## Hg2SbI (space group P3m1)
SevenNet-0 (machine-learned potential) results
lowest optical phonon at the zone centre (negative if imaginary): 20.22 cm⁻¹